Simulation summary

When solid Pd(C8H12NO4)2 (C8H12NO4 has SMILES CCC(=N)C(C(=O)OC)=C([O-])OC) (crystalline molecular solid, P21/c symmetry, primitive-cell Z = 4) is calculated with rev-vdW-DF2, the mean distance between bonded palladium and oxygen atoms is 2.009 Å, the mean distance between bonded palladium and nitrogen atoms is 1.962 Å, the shortest O···H contact between neighbouring molecules is 1.92 Å, the shortest C···H contact between neighbouring molecules is 2.64 Å, the shortest N···H contact between neighbouring molecules is 2.55 Å and the shortest Pd···C contact between neighbouring molecules is 3.69 Å.